With r2SCAN+rVV10, we obtain for SiH2(NHtBu)2 adsorbed on bare Ir(111) (coverage 0.63 per nm², intact) (remark: at best metastable, as a reacted form is lower in r2SCAN+rVV10) a net Bader charge of the adsorbate of 0.06 e and an adsorption-induced work function change of -0.41 eV.
Calculations on an In atom (bonded to 6 O at 2.07 to 2.38 Å) in a-In–Ga–Zn–O with cation ratio In:Ga:Zn = 4:1:1 (defect-free, quenched sample 4) with LAK on r2SCAN geometries (remark: such values missed their lab check, which had only other elements; a learned potential made the glass) yield an indium-115 quadrupolar coupling C_Q of 246 MHz.